## Mo5Ta3 (Imm2, no. 44)
BEEF-vdW results
average DOS within approximately ±0.2 eV of the Fermi level: 0.513 states/eV per atom

## Bi2RuKO6 (R3, no. 146)
r²SCAN results
average DOS within approximately ±0.2 eV of the Fermi level: 0.188 states/eV per atom
spin polarisation near the Fermi level: -62.18 %
largest atomic spin magnetic moment: 1.920 Bohr magnetons